Computed values

At the r2SCAN+U level, monoclinic F₂O₄V₃ (Pc, monoclinic) shows an electron band mass of 2.60 mₑ. At the r2SCAN+rVV10 level, tetragonal BeH₄O₄P₂ (P4₁2₁2, tetragonal) shows a hole eff. mass (ab plane) of 10 mₑ and a c-axis hole mass m_h,c of 1.6 mₑ. According to r2SCAN+SOC, rhombohedral P₂Se₆Te (R3, rhombohedral) has a hole-band spin splitting of 70 meV and a SOC-induced conduction-band spin splitting of 270 meV. According to r2SCAN meta-GGA, tetragonal BaNi₂S₃ (P4₁2₁2, tetragonal) has a r²SCAN energy gap without spin-orbit interaction of 0.52 eV. According to r2SCAN+SOC, orthorhombic AgLaSe₃Sr (Pnma, orthorhombic) has a hole-band spin splitting of 0.00 meV, a valence-band linear Rashba/Dresselhaus spin-splitting coefficient of 0.00 eV Å, a SOC-induced conduction-band spin splitting of 0.00 meV and a coefficient α of the linear-in-k spin splitting in the conduction band of 0.00 eV Å. At the r2SCAN meta-GGA level, orthorhombic MgNi₂Si (Pnma, orthorhombic) shows an interband ε_2 at 3 eV of 10 and an interband ε_2 at 5 eV of 8.1. At the r2SCAN meta-GGA level, tetragonal BaO₃Pb shows a hydrostatic pressure coefficient of the energy gap of 7.7 meV/GPa, a computed ∂E_g/∂(ln V) of -0.91 eV, a computed volume deformation potential of the minimum direct band gap of -0.91 eV and an inverse volume compressibility of 118 GPa. At the r2SCAN meta-GGA level, rhombohedral Ir₈Sr₃Y (R3m, rhombohedral) shows a net magnetic moment μ of 0.13 μB per atom.